Sc2Ge2O7 (scandium pyrogermanate) [Fd-3m] / r²SCAN / formation energy -2.77 eV per atom
VAs2 (vanadium diarsenide) [C2/m] / r²SCAN / net magnetic moment 0.00 μB per atom